compound; system; theory; remark; result
reaction Mo(CH2CHCH2)Cp(CO)2* → Mo(CH2CCH2)Cp(CO)2* + H* on Mo(111); -; optB88-vdW//rev-vdW-DF2; "the same calculation in rev-vdW-DF2 missed its lab check; the barrier may be far too high, as the path may not begin at the reactant's lowest pose"; "forward activation barrier from the adsorbed reactant 0.85 eV; E_a,app (from the gas-phase reactant) -3.76 eV"
reaction Ti(CH3)Cl3* → Ti(CH2)Cl3* + H* on Al-terminated γ-TiAl(110) precovered with 6.6 C2H5 per nm²; periodic surface cell of 1.37 square nanometres; r2SCAN+rVV10//rev-vdW-DF2; "the same calculation in rev-vdW-DF2 missed its lab check on clean surfaces' barriers; the surface itself rearranges; an adsorbed state may be short-lived; the layer rearranges into a higher form than its reference, and a lower one may exist; may include a further rebuilding of the surface; the slab's lower magnetic state isn't used"; forward activation barrier from the adsorbed reactant 2.85 eV
MoF₅* → MoF₄* + F* on Cl-precovered, Si-terminated tetragonal MoSi₂(112) (6.5 Cl/nm²); periodic surface cell of 1.24 square nanometres; r2SCAN+rVV10//rev-vdW-DF2; "the same calculation in rev-vdW-DF2 missed its lab check on clean surfaces' barriers; the surface itself rearranges; the layer rearranges into a higher form than its reference, and a lower one may exist; may include a further rebuilding of the surface"; "forward activation barrier from the adsorbed reactant 0.54 eV; E_a,app (from the gas-phase reactant) -1.09 eV"
surface reaction HCOOH(ads) → HCO(ads) + OH(ads) on C₂H₅-covered Ru(0001) (4.9 C₂H₅ per nm²); periodic surface cell of 1.02 square nanometres; optB88-vdW//rev-vdW-DF2; "the same calculation in rev-vdW-DF2 missed its lab check on clean surfaces' barriers; the layer has a lower arrangement that the search missed; the search may have missed a lower arrangement of the layer"; "forward activation barrier from the adsorbed reactant 0.24 eV; reverse activation barrier from the separately adsorbed products 0.59 eV; transition-state energy relative to that on the clean surface, both referenced to the gas phase 0.12 eV"
elementary step H₂O* → OH* + H* on Rh(211) precovered with 1.7 cyclopentadienyl groups per nm²; periodic surface cell of 1.78 square nanometres; rev-vdW-DF2; "this method missed its lab check on clean surfaces' barriers; the search may have missed a lower arrangement of the layer"; "forward activation barrier from the adsorbed reactant 0.70 eV; reverse activation barrier from the separately adsorbed products 1.20 eV"
the reaction AlH2(Me-amd)* → AlH(Me-amd)* + H* on Al-terminated Ni2Al3(10-11); Me-amd: N,N'-dimethylacetamidinate; RPBE//rev-vdW-DF2; -; "forward activation barrier from the adsorbed reactant 0.50 eV; E_a,app (from the gas-phase reactant) -0.74 eV"
splitting of Co(CH₂CHCH₂)(CO)₃* into Co(CH₂CHCH₂)(CO)₂* + CO* on the mixed cobalt/silicon-terminated CoSi₂(110) surface; -; optB88-vdW//rev-vdW-DF2; "the same calculation in rev-vdW-DF2 missed its lab check; an adsorbed state has a lower form, perhaps behind a barrier; DFT didn't follow the whole path"; forward activation barrier from the adsorbed reactant 0.16 eV
the reaction AlCpCl2* → AlCpCl* + Cl* on Al/Rh-terminated RhAl(110); -; rev-vdW-DF2; "this method missed its lab check; an adsorbate's ring lies on the surface, and has nearly left its metal"; forward activation barrier from the adsorbed reactant 0.22 eV
the reaction SiHCl3* → SiCl3* + H* on Ni-terminated δ-Ni2Si(100) (axes b < a < c) precovered with 2.9 PF3 per nm²; 1.05 nm² cell; RPBE//rev-vdW-DF2; "the layer rearranges into a higher form than its reference, and a lower one may exist; an adsorbed state may be short-lived; it may split as it lands; the reactant is unbound in this method, so this means little"; forward activation barrier from the adsorbed reactant 0.04 eV
CH₃CHCH₂* → CH₃CHCH* + H* on Al/Cu-terminated η2-CuAl(001) (axes b < c < a); -; rev-vdW-DF2; this method missed its lab check; "forward activation barrier from the adsorbed reactant 1.26 eV; E_a,app (from the gas-phase reactant) -0.01 eV"
AlF₂I(a) → AlF₂(a) + I(a) on the Al-terminated (100) face of NiAl; -; rev-vdW-DF2; this method missed its lab check; "forward activation barrier from the adsorbed reactant 0.14 eV; E_a,app (from the gas-phase reactant) -2.77 eV"
the reaction Ti(N(CH3)2)4* → Ti(N(CH3)2)3* + N(CH3)2* on Si-terminated C54-TiSi2(111) precovered with 13.2 H per nm²; 1.82 nm² cell; r2SCAN+rVV10//rev-vdW-DF2; "the same calculation in rev-vdW-DF2 missed its lab check on clean surfaces' barriers; the surface itself rearranges; the layer rearranges into a lower form than its reference; the layer has a lower arrangement that the search missed; counts from the reactant's rearranged layer; the top may be too high, as its layer is in a higher form than the reactant's; the search may have missed a lower arrangement of the layer; may include a further rebuilding of the surface"; forward activation barrier from the adsorbed reactant 1.31 eV